First-principles data

crystal  symmetry  system  method  result
Al3Mo8N16  #166  (01-15) surface plane  r²SCAN  workfunction 4.4 eV
Al17O21N3  #1  -  r²SCAN  total magnetic moment per atom 0.0 Bohr magnetons per atom